N6 Ta5 in No. 193, Sn atom occupying a Ta lattice site, most stable of the symmetry-inequivalent sites | optB86b-vdW on r²SCAN geometries (remark: not checked against measurements) | dissolution energy of Sn with elemental bulk Sn and Ta as reference states: 4.56 eV
amorphous TiB2 with one added W atom, inserted into the largest voids, then relaxed, average over sites | PBEsol on r²SCAN geometries (remark: not checked against measurements; a learned potential made the glass; the glass settled further at some sites; an estimate, as the glass settled further at some sites) | insertion energy relative to bulk W: -0.51 eV
Ti2AlN in P63/mmc, Ir on Ti's site | r²SCAN (remark: not checked against measurements) | dissolution energy of Ir with elemental bulk Ir and Ti as reference states: 2.44 eV
hafnium carbide (HfC) in No. 225, interstitial Ru | RPBE on r²SCAN geometries (remark: not checked against measurements) | heat of solution of Ru from bulk ruthenium: 8.34 eV
Ta2AlC in P63/mmc, Cd on C's site | RPBE on r²SCAN geometries (remark: not checked against measurements) | defect formation energy of dissolved Cd, carbon chemical potential from diamond, Cd from its bulk: 9.24 eV
Al3 Ru2 in No. 139, Ir atom occupying an Al lattice site, most stable of the symmetry-inequivalent sites | PBEsol on r²SCAN geometries (remark: not checked against measurements) | dissolution energy of Ir with elemental bulk Ir and Al as reference states: 1.96 eV
titanium (Ti) in No. 194, Hf substitutional | RPBE on r²SCAN geometries (remark: not checked against measurements) | heat of solution of Hf from bulk hafnium: 0.16 eV
rhodium aluminide (RhAl) in No. 221, interstitial S, lowest-energy site, S coordinated by 2 Al and 4 Rh, S from H2S with H2 as by-product | r²SCAN (remark: not checked against measurements; the small cell strains the interstitial, raising its energy) | dissolution energy neglecting zero-point vibrations: 5.95 eV | solution energy E_sol including zero-point energy: 5.89 eV